Computed values

| crystal | system | theory | remark | result |
|---|---|---|---|---|
| 2H-aluminum nitride | molybdenum at the aluminum position, direction-averaged, defect charge +3, carrier-phonon scattering not included | r²SCAN + T-matrix and Boltzmann transport | this method missed its lab check on dopants that give free carriers; the defect's scattering is probably a little low | κL at room temperature with 1 × 10¹⁷ defects/cm³ 343 W/(m·K); 300 K lattice thermal conductivity at a defect density of 1E18 cm-3 332 W/(m·K); κph (T = 300 K, n_def = 1 × 10¹⁹ cm⁻³) 264 W/(m·K); κL at room temperature with 1 × 10²⁰ defects/cm³ 121 W/(m·K); kL (300 K, defect conc. 1e21 cm⁻³) 38.9 W/(m·K) |
| In-Ga-Zn oxide (amorphous, 1:3:6 metal atomic ratio) | Ga atom (bonded to 4 O; 3.94 Å from the defect) at an O vacancy holding two H (charge 0; as two H on metals; the missing O was bonded to 1 Ga and 3 Zn; nearest metals Ga at 1.9 Å, Zn at 2.0 Å, Zn at 2.0 Å, Zn at 2.3 Å and Ga at 3.4 Å) | LAK on r²SCAN geometries | such values missed their lab check; a learned potential made the glass | ⁷¹Ga quadrupole coupling constant (C_Q) 17.5 MHz |